Computed values

When NaZnF₃ (sodium zinc fluoride) (R3c) is calculated with vdW-DF3-opt2, the average electron effective mass is 0.48 m₀.
When Y2H2FBr3 (P3m1) is calculated with MVS, the average electron effective mass is 3.23 m₀.
We ran hybrid DFT (HSE06) on CdZnGeSe₄ (I4̄) (biaxially strained by -4.5% in the (001) plane, cell otherwise fixed) and found that its average electron effective mass is 0.17 m₀.
When AgGaS₂ (silver gallium sulfide) (P3m1) (uniaxial strain ε = +1.5% along [112̄0]) is calculated with DFT-PBEsol (remark: doubtful: the cells may differ in a second way, such as a distortion that only some of them made, so their differences needn't come from the stated change), the average electron effective mass is 0.30 m₀.